Computed values

## H2KO4Ta [#157]
r2SCAN results
heat of formation: -2.18 eV atom⁻¹

## BeCl2 (beryllium chloride) [#115]
r²SCAN+rVV10 results
heat of formation: -1.68 eV atom⁻¹
measured: BeCl2 (phase not stated): formation enthalpy = -112.6 kcal/mol (298 K)